Computed values

Task: estimate the MS1 result for AlMo4Sn (I422).
Answer: E_form 0.31 eV per atom

Q: What does r2SCAN meta-GGA give for La2O2Sn (I4/mmm)?
A: The E_form is -2.75 eV per atom.

Q: What does MS0 give for Mn2Ag5Ga (Pbam) (remark: not the ground state; doubtful: it includes the strain energy of another functional's geometry)?
A: The E_form is 0.01 eV per atom.

Q: What does SevenNet-l3i5 (machine-learned potential) give for Ba2CsKSb2 (P-6m2)?
A: The E_form is -0.77 eV per atom.

Q: What does HSE06+D3(BJ) give for S2Se2Te2Zr3 (P1) (P1-ordered, unlike-pair fraction 53%) (remark: doubtful: it includes the strain energy of another functional's geometry)?
A: The E_form is -1.44 eV per atom.

Task: estimate the PET-OMat-S (machine-learned potential) result for BCo6Ga2 (P-62m).
Answer: E_form -0.13 eV per atom

Q: What does r2SCAN meta-GGA give for GeHgSe (P21/m) (remark: doubtful: it relaxed to a cell whose proportions differ from the given one's by over 8%)?
A: The E_form is -0.10 eV per atom.

Q: What does DFT (PBEsol) give for BiSb3Zr2 (Fmm2)?
A: The E_form is -0.54 eV per atom.

Q: What does PET-OMAD-S (machine-learned potential) give for Cd6MgS7 (R3m)?
A: The E_form is -0.75 eV per atom.

Q: What does r2SCAN meta-GGA give for As2BaLi4 (R-3m)?
A: The E_form is -1.01 eV per atom.

Q: What does r2SCAN meta-GGA give for RuTi6W5 (Immm)?
A: The E_form is -0.04 eV per atom.

Task: estimate the r2SCAN+SOC result for BaNbS3 (Pm-3m).
Answer: E_form -1.73 eV per atom

Task: estimate the DFT (PBEsol) result for AlPRb (C2/m).
Answer: E_form -0.46 eV per atom

Task: estimate the DFT (PBEsol) result for Hf5Sb4 (I4/m).
Answer: E_form -0.45 eV per atom

Q: What does RPA@r2SCAN give for Cu3Ni3Ti2 (R32)?
A: The E_form is -0.24 eV per atom.

Task: estimate the DFT-LDA result for MnSiN2 (manganese silicon nitride) (P63/mmc) (remark: not the ground state; doubtful: it includes the strain energy of another functional's geometry).
Answer: E_form -0.40 eV per atom

Task: estimate the DFT-LDA result for CHf2In2 (R-3m).
Answer: E_form -0.61 eV per atom

Task: estimate the r2SCAN meta-GGA result for Cs2SnBr4I2 (I4/mmm).
Answer: E_form -1.45 eV per atom

Task: estimate the DFT (PBEsol) result for AgAlY (Pnma).
Answer: E_form -0.46 eV per atom

Q: What does DFT-LDA give for F6SrW (P312)?
A: The E_form is -3.04 eV per atom.

Q: What does WC give for O3PdSr (P63/mmc) (remark: doubtful: it includes the strain energy of another functional's geometry)?
A: The E_form is -1.57 eV per atom.

Q: What does r2SCAN meta-GGA give for Sn3SeTe2 (P-3m1) (P-3m1 order with 17% unlike pairs)?
A: The E_form is -0.30 eV per atom.

Task: estimate the r2SCAN meta-GGA result for Ca2Cl6Pb (P-31m) (remark: doubtful: it includes the strain energy of another functional's geometry).
Answer: E_form -2.25 eV per atom

Q: What does PET-MAD-S 1.6 (machine-learned potential) give for HgPb2S2Te (Cm)?
A: The E_form is -0.43 eV per atom.